{"compound": "CsCl-type cobalt aluminide", "method": "RPBE", "K0 [GPa]": 169, "measured": "bulk modulus 162 GPa (CsCl type)"}
{"compound": "Ga4SSe2Te", "space_group": "P3m1, trigonal", "method": "PBE+D3(BJ)", "K0 [GPa]": 31}
{"compound": "Ag3Cu2NiSn2", "space_group": "Amm2, orthorhombic", "method": "PET-OMat-S (machine-learned potential)", "K0 [GPa]": 89}
{"compound": "gallium nitride (GaN)", "method": "DFT (LDA)", "K0 [GPa]": 199, "measured": "bulk modulus 188 GPa (hexagonal)"}